r2SCAN run on rhombohedral Au4LaCa2Sr (space group R-3m, #166), (0001) face, terminated by half a plane of Sr, with Au beneath finished: direction-averaged surface stress (tensile positive) = 0.9 N/m
r²SCAN+rVV10 run on orthorhombic Ga4Ba7Sb9 (space group Pmmn, #59), (010) face, Ba-terminated, with Sb and 2 Sb beneath finished: direction-averaged surface stress (tensile positive) = 0.6 N/m
r2SCAN run on cubic AlFeCo2 (space group Fm-3m, #225), (111) face, terminated by half a plane of Fe, with Co beneath finished: direction-averaged surface stress (tensile positive) = 0.0 N/m
r2SCAN run on LuNiO3 (space group Imma), (100) surface, ending in half a plane of O over LuNiO finished: direction-averaged surface stress (tensile positive) = 2.6 N/m
r2SCAN run on orthorhombic PdCuBiS3 (space group P212121, #19), (100) face, Bi-terminated, with half a plane of S, Bi, Cu, 2 Pd, Cu and 6 S beneath finished: direction-averaged surface stress (tensile positive) = -0.1 N/m
r2SCAN run on hexagonal Cd2Ho (space group P6/mmm, #191), (10-10) face, Cd-terminated, with Ho beneath finished: direction-averaged surface stress (tensile positive) = 1.9 N/m
r2SCAN run on PdGa5 (space group I4/mcm), (001) surface, ending in half a plane of Ga over 2 Ga finished: direction-averaged surface stress (tensile positive) = 1.1 N/m
r2SCAN run on CaNiGe2 (space group Cmcm), (110) surface, ending in Ca over Ge finished: direction-averaged surface stress (tensile positive) = 1.2 N/m
r²SCAN+rVV10 run on orthorhombic BiGe4Te5 (space group Immm, #71), (011) face, terminated by half a plane of Te, with Ge, Te and Ge beneath finished: direction-averaged surface stress (tensile positive) = 0.1 N/m
r2SCAN run on A15 PtNb3 (space group Pm-3n, #223), (111) face, terminated by half a plane of Pt, with 3 Nb beneath finished: direction-averaged surface stress (tensile positive) = 2.1 N/m
r2SCAN run on CsCl-type InRh, (100) face, terminated by half a plane of In, with Rh beneath finished: direction-averaged surface stress (tensile positive) = 1.9 N/m
r2SCAN run on tetragonal Sn2ZnGd (space group P4/nmm, #129), (112) face, Sn-terminated, with Gd2Zn2Sn2 beneath finished: direction-averaged surface stress (tensile positive) = 1.1 N/m